{"formula": "the gas-phase protolysis PtH(MeCp)(CH3)2 + H2 → PtH2(MeCp)(CH3) + CH4", "xc": "transition-state theory with Eckart tunneling on ωB97M-V//ωB97X-D3(BJ)", "remark": "this method missed its lab check on rates; part of the path wasn't followed, so the barrier may be higher", "common logarithm of the high-pressure limiting rate coefficient in cm³ molecule⁻¹ s⁻¹ at 100 °C": -38.4, "common logarithm of the high-pressure limiting rate coefficient in cm³ molecule⁻¹ s⁻¹ at 200 °C": -32.8, "common logarithm of the high-pressure limiting rate coefficient in cm³ molecule⁻¹ s⁻¹ at 300 °C": -29.2, "common logarithm of the high-pressure limiting rate coefficient in cm³ molecule⁻¹ s⁻¹ at 400 °C": -26.6}
{"formula": "interfacial Si vacancy (V_Si) at SiO2/Si(001), model 3", "case": "0.5 Å on the Si side of interface 1, site bonded to 4 Si atoms", "xc": "HSE", "remark": "one site in one model; one charge is only metastable; includes a wider rearrangement of the stack; its rebonding leaves an atom further out short of a bond; this method missed its lab check; includes rebonding", "mass-weighted distortion ΔQ (-1/-2) [amu^½ Å]": 14.1}
{"formula": "complex of one oxygen vacancy and 2 hydrogen atoms near the a-ZrO2/a-SiO2 interface", "case": "a-ZrO2 side of interface 1, d = 0.3 Å", "xc": "HISS", "remark": "one site in one model; a lower structure may be missing; not checked against measurements", "binding energy of 2 H relative to free atoms (positive = bound), in charge state +2 before and after [eV]": 4.95}
{"formula": "AB-type thermal ALD process (A = Ir(Me-amd)(CO)2, B = SiH2Cl2) for IrSi on Si-terminated IrSi(011) in the b < a < c setting", "case": "doses: 10 Pa for 2 s then 100 Pa for 10 s, with 5 s purges, Me-amd: N,N'-dimethylacetamidinate", "xc": "a mean-field microkinetic model on r²SCAN+rVV10//rev-vdW-DF2 (worse than guessing on published processes)", "remark": "this model missed its lab check; growth from the precursor alone may be false; the precursor already loosens a ligand as it lands; the model has no sink for the precursor's carbon, so any that stays limits growth; unlimited, CVD-like growth from an endless supply of gas, off the film's composition, with solid C favoured", "net number of Si atoms deposited per unit area per cycle at 400 °C [atoms/nm²]": 10}
{"formula": "α-cristobalite SiO2(101) with 4.9 single silanols per nm²", "case": "band of the bend of OH bonded to Si (one mode per cell) at the reacting site after the step O-HfCl3* + MeOH → O-HfCl2(OMe)* + HCl (earlier: HfCl4 binds at O-H and loses Cl as HCl), 1.6 nm² cell", "xc": "GGA-PBEsol", "remark": "not checked against measurements; the product may have lower forms", "integrated IR absorption intensity per cell, polarised along the surface normal [km/mol]": 0.9}
{"formula": "HfO2", "sg": "Pca21", "case": "Mg on Hf's site, net spin 0 μB at charge 0 and 1 μB at charge -1", "xc": "HSE", "remark": "one charge is never the lowest (negative U); such values missed their lab check", "reorganization energy in charge state -1, from the optimized geometry of charge state 0 [eV]": 4.25}
{"formula": "amorphous InGaO_x (In/Ga = 1/5)", "case": "O atom (bonded to 3 Ga; 2.84 Å from the defect) at interstitial H (charge -1; as H on metal; nearest metals Ga at 1.6 Å, Ga at 2.9 Å, In at 3.4 Å, In at 3.4 Å and Ga at 3.5 Å)", "xc": "LAK on r²SCAN geometries", "remark": "such values missed their lab check; a learned potential made the glass; usually not the lowest form at this charge", "¹⁷O quadrupole coupling constant (C_Q) [MHz]": 6.25}
{"formula": "GaN", "case": "P–Ca defect pair (P_N–Ca_Ga), total magnetic moment 0 μB for q = +3 and 1 μB for q = +2, metastable configuration at q = +2", "xc": "r²SCAN", "remark": "it has rearranged away from the named sites; one charge is never the lowest (negative U); the same atoms are lower as another defect; from an extrapolated curve; such values missed their lab check", "reorganization energy in charge state +3, from the optimized geometry of charge state +2 [eV]": 1.32, "reorganization energy in charge state +2, from the optimized geometry of charge state +3 [eV]": 2.17}
{"formula": "polar orthorhombic (Pca21) HfO2 with Ca on 3.12% of the cation sites and Mo on 3.12% of the cation sites", "case": "stress-free, one quasi-random Hf30CaMoO64 cell, uniform polarization reversal through the tetragonal structure", "xc": "r²SCAN+rVV10", "remark": "not checked against measurements", "polarisation switching barrier [meV per formula unit]": 61.1, "relative energy of the reversed state (initial state = 0, dopants not redistributed) [meV per formula unit]": -4.0, "spontaneous polarisation along c, taken as half the switched charge [μC cm⁻²]": 53.4}
{"formula": "reaction ZrCpCl3* → Zr(cyclo[CCHCHCHCH])Cl3* + H* on Si-terminated ZrSi2(021) (axes c < a < b)", "xc": "harmonic transition-state theory on RPBE//rev-vdW-DF2", "remark": "the barrier may be too low, as DFT didn't follow the whole path", "log10 of the reverse rate constant in s⁻¹ at 300 °C, per site at unit coverages": -0.5, "log10 of the reactive sticking coefficient at 300 °C": -17.5}
{"formula": "AlN", "case": "Ti–S defect pair (Ti_Al–S_N), charge 0, spin 1, about C3v symmetry, nucleus: N with 4 Al at 1.93 to 1.94 Å and 1 Ti at 2.42 Å, 2.42 Å from the atom with the most spin", "xc": "r²SCAN on HSE06 geometries", "remark": "in a test radical the isotropic part was over 25% off the all-electron value", "isotropic hyperfine parameter A_iso of ¹⁴N [MHz]": 0.03, "¹⁴N anisotropic hyperfine constant b (A∥ = a + 2b) [MHz]": -0.32}
{"formula": "a-Al2O3 surface at a coverage of 7.2 OH/nm²", "case": "band of the O-H stretch of hydrogen-bonded OH bonded to two Al (the higher in wavenumber of 2 such; one mode per cell), slab model with a cell area of 1.1 nm²", "xc": "r²SCAN+rVV10", "remark": "such values missed their lab check in r2SCAN+rVV10; one small patch, and a learned potential made the glass", "harmonic normal-mode frequency [cm⁻¹]": 3562, "harmonic freq. (deuterated, H → D) [cm⁻¹]": 2592}
{"formula": "ScAl", "sg": "No. 221", "case": "vacancy–O defect pair (Vac_Al–O_i)", "xc": "RPBE + defect scattering theory", "remark": "not checked against measurements", "residual resistivity increase per at.% of defects, dilute limit [μΩ cm per at.%]": 19.4}
{"formula": "(0001) face of 4H-SiC with one hydrogen atom bonded to every surface silicon atom", "case": "etch step (*C)3Si• + CF4(g) → (*C)3SiF + CF3(g) (the dangling bond taking F from CF4), lateral cell size: 0.98 nm²", "xc": "transition-state theory on HSE06-D3(BJ)//r²SCAN+rVV10 with a CCSD(T) cluster correction", "remark": "this method missed its lab check on barriers; on the hexagonally stacked one of this polytype's two terraces; semilocal DFT tends to lower or remove radicals' barriers", "log10 reaction rate (s⁻¹ per free site, from gas, 1 Torr, 25 °C)": -21.2, "log10 reaction rate (s⁻¹ per free site, from gas, 1 Torr, 250 °C)": -10.6, "log10 reaction rate (s⁻¹ per free site, from gas, 1 Torr, 600 °C)": -4.8, "log10(k/s⁻¹) for barrier crossing from the adsorbed state at 25 °C": -12.9}
{"formula": "cubic diamond (C)", "case": "O–O defect pair (O_C–O_C), charge -1, spin 1/2, about Cs symmetry, nucleus: C with 4 C at 1.49 to 1.55 Å, 1.49 Å from the atom with the most spin", "xc": "DD-PBE0 on HSE06 geometries", "isotropic ¹³C hyperfine coupling constant [MHz]": -21.3, "axial component b of the carbon-13 hyperfine tensor (A∥ = a + 2b) [MHz]": 0.95, "Voronoi spin population of the atom [electrons]": -0.004}
{"formula": "diffusion of the pair of substitutional Ti and a vacancy on Al sites along the Σ5 (210)[001] symmetric tilt grain boundary in L12 Al3Sc", "xc": "r²SCAN", "remark": "not checked against measurements; not relaxed in its magnetic state", "diffusion barrier along [001] [eV]": 1.06, "diffusion barrier along [1-20] [eV]": 1.43, "lowest-direction migration energy relative to bulk [eV]": -0.10, "migration barrier in the easiest direction minus the bulk's, plus the segregation energy [eV]": -1.31}
{"formula": "perovskite BaTiO3 with 2 K for Ba and 2 Nb for Ti in 8 formula units", "case": "one quasi-random cell, stress-free, space group Cm, pseudocubic axes a ≤ b ≤ c, single domain at 0 K and fixed strain", "xc": "r²SCAN+rVV10 with PBEsol's Born charges and ε∞", "remark": "this method missed its lab check; the cell is polar, so this may be a frozen ferroelectric's response", "lowest principal static dielectric constant": 36.5, "intermediate principal static dielectric constant": 123, "largest principal static dielectric constant": 165}
{"formula": "Ru (10-10) surface, no adsorbates", "case": "etch step HF(g) → F (on 1 Ru) + H (on 3 Ru) (HF breaking its H-F bond), in-plane supercell area: 0.92 nm2", "xc": "r²SCAN+rVV10", "remark": "r2SCAN+rVV10's magnetism here may be an artefact", "qTS(F) of the reacting atom (Bader) [e]": -0.67, "qTS(H) of the reacting atom (Bader) [e]": 0.25}
{"formula": "tetragonal (P42/nmc) HfO2 co-doped with 3.12 at.% Sr and 3.12 at.% W (cation basis)", "case": "no applied stress, one SQS realization with cell contents Hf30SrWO64", "xc": "r²SCAN+rVV10", "remark": "the tetragonal cell is distorted, and is tetragonal only on average", "effective coordination number (ECN) of Sr": 7.8, "mean bond length at Sr sites [angstrom]": 2.431, "effective coordination number (ECN) of Hf": 6.6, "mean bond length at Hf sites [angstrom]": 2.133, "effective coordination number (ECN) of W": 5.0, "mean bond length at W sites [angstrom]": 1.876}
{"formula": "a-In–Ga–Zn–O with cation ratio In:Ga:Zn = 1:1:2", "case": "O atom (bonded to 4 Zn; 3.84 Å from the defect) at an O vacancy with one H 2.1 Å away (charge -1; as H on metal; the missing O was bonded to 1 Ga and 3 Zn; the metals nearest to the vacant site are Ga at 1.5 Å, Zn at 1.7 Å, Zn at 1.8 Å, Zn at 2.0 Å and Zn at 3.3 Å)", "xc": "r²SCAN", "remark": "not checked against measurements; a learned potential made the glass; it may ionize in a larger cell; metals trap two of the electrons, and in HSE06 such forms are almost never as stable as charge +1; without the cell's charged background, about 0.2 eV higher per unit of positive charge; with the core hole its sign may differ", "initial-state O 1s core-level binding energy shift relative to the O average in the defect-free film [eV]": -0.11, "change in the atom's initial-state O 1s binding energy on introducing the defect [eV]": 0.03}
{"formula": "the reaction Ni(CH2CHCH2)(Cp)* → Ni(Cp)* + CH2CHCH2* on Ni-terminated δ-Ni2Si(100) (axes b < a < c) precovered with 4.8 I per nm²", "case": "1.05 nm² cell", "xc": "rev-vdW-DF2", "remark": "this method missed its lab check on clean surfaces' barriers; a lower path may have been missed; DFT didn't follow the whole path", "activation energy from the adsorbed reactant [eV]": 1.17, "transition-state level on the energy profile, with the gas-phase reactant as zero [eV]": 0.34}
{"formula": "H loss from AlH(CH3)2* to give Al(CH3)2* and H* on the Al-terminated (001) facet of θ-CuAl2 already covered by 6.8 I adatoms per nm²", "case": "periodic surface cell of 1.46 square nanometres", "xc": "optB88-vdW//rev-vdW-DF2", "remark": "this method puts whole depositions too far uphill; the surface itself rearranges; an adsorbed state may be short-lived", "ΔrE for separately adsorbed species [eV]": -0.31}
{"formula": "2H-MoS2 (P63/mmc) substitutionally doped with nitrogen to 7.7×10²⁰ cm⁻³ (2.08% of the sulfur sites)", "case": "periodically doped bulk layered solid, neutral dopants, cell held at the pristine r2SCAN+rVV10 size and shape, no spin-orbit interaction", "xc": "r²SCAN on r²SCAN+rVV10 geometries", "remark": "not checked against measurements", "εv − εF for the undoped host with a jellium background at matched hole concentration [eV]": 0.380}
{"formula": "inward diffusion of F at the Si/Ti-terminated TiSi(210) surface", "case": "axes b < c < a, the most weakly bound atom of an adsorbed layer of 5.1 F atoms/nm² (5 per cell), with the others left on the surface, from its most stable site on the surface to that up to 2.15 Å deep", "xc": "r²SCAN+rVV10 + harmonic transition-state theory on rescaled rev-vdW-DF2 geometries and vibrations", "remark": "not checked against measurements", "decimal logarithm of the rate constant k in reciprocal seconds at 200 °C": -10.9, "decimal logarithm of the rate constant k in reciprocal seconds at 300 °C": -6.9, "decimal logarithm of the rate constant k in reciprocal seconds at 400 °C": -4.0}
{"formula": "amorphous In-Ga-Zn oxide (In:Ga:Zn = 3:1:1)", "case": "O atom (bonded to 2 In and 2 Zn; 2.97 Å from the defect) at an O vacancy with one H 2.2 Å away (charge -1; as H on metal; the missing O was bonded to 2 In and 1 Zn; the metals nearest to the vacant site are In at 1.6 Å, Zn at 1.7 Å, In at 2.4 Å, Ga at 3.3 Å and In at 3.5 Å)", "xc": "LAK on r²SCAN geometries", "remark": "such values missed their lab check; a learned potential made the glass; it may ionize in a larger cell; metals trap two of the electrons, and in HSE06 such forms are almost never as stable as charge +1", "¹⁷O quadrupole coupling constant (C_Q) [MHz]": 2.49}
{"formula": "a-In–Ga–Zn–O with cation ratio In:Ga:Zn = 2:1:1", "case": "O atom (bonded to 1 Ga and 3 Zn; 3.04 Å from the defect) at an O vacancy (charge +2; the missing O was bonded to 1 In, 2 Ga and 1 Zn; nearest metals Ga at 2.1 Å, Ga at 2.3 Å, In at 2.7 Å, Ga at 3.0 Å and Zn at 3.0 Å)", "xc": "r²SCAN", "remark": "such values missed their lab check; a learned potential made the glass; includes a lasting rearrangement of the glass", "¹⁷O quadrupole coupling constant (C_Q) [MHz]": 3.16, "electric-field-gradient (EFG) asymmetry η": 0.69}
{"formula": "Mo(110) (clean)", "case": "band of the skeletal bend at C bonded to O and W (mixed with the skeletal bend at W bonded to five C and four Mo; skeletal bend at C bonded to three Mo, O and W; 3 modes per cell) at the reacting site after the step W(CO)6 → W(CO)5* + CO*, slab model with a cell area of 1.1 nm²", "xc": "GGA-PBEsol", "remark": "such values missed their lab check in r2SCAN+rVV10; the product may have lower forms", "mean harmonic wavenumber weighted by IR intensity [cm⁻¹]": 504}
{"formula": "cubic Y2O3", "sg": "No. 206", "case": "Zn_i diffusion, path: the lowest for long-range travel, charge +2", "xc": "GGA-PBEsol", "remark": "not checked against measurements", "migration barrier [eV]": 0.74, "volume of migration, defined as +∂Em/∂p [Å³]": -2.8, "lowest slope of migration energy vs. tensile biaxial strain in the (001) plane among hop orientations [meV/%]": -12, "strain derivative of the migration barrier for biaxial strain in the (001) plane (tensile positive), maximum over orientations [meV/%]": 56, "smallest signed change in migration barrier per unit tensile strain over all orientations, uniaxial stress along [110] [meV/%]": -40, "max. dE_m/dε over orientations (uniaxial stress ∥ [110], tensile ε > 0) [meV/%]": 74}
{"formula": "amorphous In-Ga-Zn oxide (In:Ga:Zn = 2:1:2)", "case": "Ga atom (bonded to 4 O; 3.73 Å from the defect) at an O vacancy holding two H (charge 0; as two H on metals; the missing O was bonded to 1 In, 1 Ga and 1 Zn; nearest metals Ga at 1.7 Å, Zn at 2.1 Å, In at 2.2 Å, Zn at 3.4 Å and Ga at 3.5 Å)", "xc": "LAK on r²SCAN geometries", "remark": "such values missed their lab check; a learned potential made the glass", "gallium-71 quadrupolar coupling C_Q [MHz]": 25.0}
{"formula": "ordered Hf0.5Zr0.5O2", "sg": "No. 7", "case": "H–W defect pair (H_i–W_Hf), polar orthorhombic phase, Hf and Zr in alternate (001) planes, charge -1, spin 1, about C1 symmetry, nucleus: W with 1 H at 1.70 Å and 6 O at 2.05 to 2.20 Å, part of the defect and with the most spin", "xc": "DD-PBE0 on HSE06 geometries", "remark": "transition-metal guests' couplings missed their lab check; much of the isotropic part may be the PAW potential's error; the PAW potential made test molecules' isotropic parts too large; the orbital term is left out, and may be large; the isotropic part lacks core polarization", "isotropic hyperfine parameter a for ¹⁸³W [MHz]": -171}
{"formula": "polar orthorhombic HfO2 (space group 29) with a cation-site Sn fraction of 6.25%", "case": "+2% biaxially strained (111) film, disorder represented by a single Hf30Sn2O64 SQS, concerted polarization flip along the tetragonal pathway", "xc": "r²SCAN+rVV10", "remark": "this method missed its lab check; the tetragonal structure is distorted; real films switch at far lower fields", "intrinsic Ec from the steepest slope of the path (forward) [MV/cm]": 12.9, "intrinsic coercive field for backward switching, from the steepest slope of the energy path [MV/cm]": 19.4}
{"formula": "GaP", "case": "Zn–Cd defect pair (Zn_Ga–Cd_Ga), minimum-energy configuration at every charge state", "xc": "HSE", "remark": "the pair may not be bound; not checked against measurements", "algebraically smallest eigenvalue of Pij, the elastic dipole tensor, in the -2 charge state with EF at the valence-band edge (positive if the crystal expands) [eV]": 4.8, "intermediate principal component of the defect elastic dipole in charge state -2, Fermi energy at the valence-band maximum, positive for a defect that expands the host [eV]": 5.0, "maximum eigenvalue of the elastic dipole tensor Pij for q = -2 and EF = E_VBM (positive = expansive) [eV]": 5.3}